| compound | space group | case | method | remark | result |
|---|---|---|---|---|---|
| HCOOH* → CHOH* + O* on acac-precovered Rh(211) (1.7 acac/nm²) | - | 1.78 nm² cell, acac: acetylacetonate | rev-vdW-DF2 | not checked against measurements | reaction energy for separately adsorbed reactants and products -0.24 eV |
| HfZrO4 | Pc | La on Zr's site next to W on Hf's site, polar orthorhombic phase, Hf and Zr in alternate (001) planes, charge 0, spin 1/2, about C1 symmetry, nucleus: O with 1 W at 2.09 Å, 2 Zr at 2.15 to 2.37 Å and 1 Hf at 2.22 Å, 2.09 Å from the atom with the most spin | r2SCAN on HSE06 geometries | - | ¹⁷O quadrupole coupling constant -2.07 MHz; net spin within the atom's Voronoi cell 0.040 electrons |